- gas-phase dissociation ZrMeF → ZrMe + F: ωB97M-V//ωB97X-D3(BJ) (remark: not checked against measurements; a ground state's spin is unsure) energy required to break the bond at T = 0 K 6.65 eV